hexagonal Pt₂SnBi (P-6m2) by HSE => N(E) within ~0.2 eV of E_F 0.320 states/eV per atom, average Fermi velocity 10.49 10⁵ m/s
TiRu₂Ni₃Al₄, slab model of the (110) surface, approx. thickness 8 Å, Si instead of the outermost Al by GGA-PBEsol => N(E) within ~0.2 eV of E_F 0.645 states/eV per atom
Mg5Rh4Pt (P4/mmm) by HSE => N(E) within ~0.2 eV of E_F 0.320 states/eV per atom
Ca3WN3 (P63/m), (0001) surface, 7.5 Å film by GGA-PBEsol => N(E) within ~0.2 eV of E_F 0.443 states/eV per atom